First-principles data

monoclinic ordered SrPb2I5.5Br0.5 (Pm); PET-OMat-S (machine-learned potential) (remark: doubtful: it includes the strain energy of another functional's geometry); E_mix (ref. SrPb2Br6 and SrPb2I6, both R-3m) -7.775 meV per atom